DFT results

Formula, Space group, System, Method, Result
cubic AlLaO₃, #221, -, DFT-r2SCAN, depth of the self-trapped hole's level 1.17 eV; hole self-trapping energy 0.317 eV
Ba3Zr2O6, I4/mmm, -, DFT-r2SCAN, shear modulus 61 GPa; Young's modulus 152 GPa
Hg₃S₂Se, #5, "neutral missing mercury atom (V(Hg)), Hg-rich chemical potentials", DFT-r2SCAN, formation energy 1.8 eV
orthorhombic perovskite CoO₃Tb, -, -, DFT-r2SCAN, formation energy -2.6 eV per atom
BaAgO2, P4/mmm, -, DFT-r2SCAN, formation energy -1.6 eV per atom
Cs2AgNbTe4, Fddd, (012) surface, r2SCAN+rVV10, surface energy 0.2 J/m²
As₃CuSn₂, #44, non-spin-polarized, r2SCAN+rVV10, volume 25 Å³ per atom
Pb2ZrTiO6, P4mm, interstitial N, DFT-r2SCAN, binding energy of one added N atom -3.69 eV; volume that one added N atom takes up 10.3 Å³; change of the cell's net moment with one N atom added 1 μB